{"compound": "first transition state in the aqueous cleavage of the Ge-Ge bond of Ge(OGeH3)2(GeH3)-GeH3 (a cluster model of germanium under its native oxide) by HF", "system": "3 further explicit waters, etchant at 1 mol/L, associative path; at this point: Ge-F forms and 2 H transfers", "method": "ωB97M-V/SMD//B3LYP-D4", "Ge-Ge Wiberg bond order (bond to the leaving group)": 0.92, "intrinsic atomic orbital charge on the central Ge [e]": 0.92, "intrinsic atomic orbital charge on the leaving Ge [e]": 0.25, "Ge-F Wiberg bond order (forming bond)": 0.23}